{"compound": "Pb2CGe", "space_group": "No. 160", "method": "PET-OMat-S (machine-learned potential)", "C11 [GPa]": 148.5, "C12 [GPa]": 54.33, "C13 [GPa]": -3.94, "C33 [GPa]": 51.59, "C44 [GPa]": -11.05}
{"compound": "TlCuAl2O4", "space_group": "No. 187", "method": "DFT-PBE", "calculated band gap [eV]": 0.0}
{"compound": "ordered Ge0.9Sn0.1", "space_group": "No. 44", "method": "PET-OMat-S (machine-learned potential)", "formation energy per atom [eV per atom]": 0.0}
{"compound": "Li2Ca", "space_group": "Fd-3m", "method": "MACE-MPA-0 (machine-learned potential)", "Hill-averaged shear modulus G_H [GPa]": 6.76, "polycrystalline Young's modulus (Hill) [GPa]": 17.15, "C11 [GPa]": 18.69, "C12 [GPa]": 9.11, "C44 [GPa]": 8.52, "Poisson's ratio (Hill)": 0.268}
{"compound": "GaAl3NSb3", "space_group": "Cm", "method": "DFT-PBE", "formation energy per atom [eV per atom]": -0.1}
{"compound": "Cu2ZnSnO4", "space_group": "P4mm", "system": "at 2 GPa", "method": "r²SCAN+D3(BJ)", "mean atomic volume [Å³/atom]": 13}
{"compound": "ordered Si0.5Ge0.5", "space_group": "No. 194", "method": "optB88-vdW", "remark": "doubtful", "near-Fermi-level density of states (DOS, window half-width ≈ 0.2 eV) [states/eV per atom]": 0.363}
{"compound": "monoclinic Cu2GeS3", "space_group": "Cc", "method": "DFT-PBEsol", "shortest center-to-vertex distance in the S coordination polyhedron [Å]": 2.219, "maximum first-shell bond length around sulfur [Å]": 2.354}
{"compound": "B20 ruthenium monosilicide", "system": "under biaxial strain of +1.5% in the (001) plane", "method": "DFT (LDA)", "energy relative to the unstrained structure [meV atom⁻¹]": 5.771, "mean biaxial stress (tension positive) [GPa]": 4.744}
{"compound": "GeTiO4", "space_group": "No. 31", "method": "DFT-PBEsol", "formation energy per atom [eV per atom]": -2.5}
{"compound": "Ga3AlO6", "space_group": "Cm", "system": "+1% uniaxial strain along [010]", "method": "DFT-PBEsol", "mean atomic volume [Å³/atom]": 10}
{"compound": "WSSe", "space_group": "No. 160", "method": "DFT (LDA)", "mean atomic volume [Å³/atom]": 18}
{"compound": "cubic vanadium carbide", "method": "SCAN", "near-Fermi-level density of states (DOS, window half-width ≈ 0.2 eV) [states/eV per atom]": 0.534, "mean Fermi speed [10⁵ m/s]": 4.924}
{"compound": "trimanganese carbide (Mn3C)", "space_group": "No. 63", "system": "at 6 GPa", "method": "DFT-PBEsol", "remark": "doubtful", "near-Fermi-level density of states (DOS, window half-width ≈ 0.2 eV) [states/eV per atom]": 1.091}
{"compound": "MoSSe", "space_group": "No. 156", "method": "r²SCAN+D3(BJ)", "formation energy per atom [eV per atom]": -0.9}
{"compound": "WGeSi", "space_group": "I4mm", "system": "+1.5% biaxial strain in the (001) plane", "method": "DFT-PBEsol", "near-Fermi-level density of states (DOS, window half-width ≈ 0.2 eV) [states/eV per atom]": 0.144, "energy relative to the unstrained structure [meV atom⁻¹]": 9.098, "mean biaxial stress (tension positive) [GPa]": 6.786}